Computed values

- *CH3CH2I → *CH3CHI + *H on CH2CHCH2*-precovered Ir(111), 2.9 CH2CHCH2* nm⁻², 1.03 nm² cell: rev-vdW-DF2 (remark: not checked against measurements) ΔE_rxn (species adsorbed separately) -0.13 eV
- CHCHCCHCCH* + O* → CHCCHCCHC* + OH* step on the (100) surface of Rh: RPBE//rev-vdW-DF2 (remark: not checked against measurements) ΔE_rxn (species adsorbed separately) -0.09 eV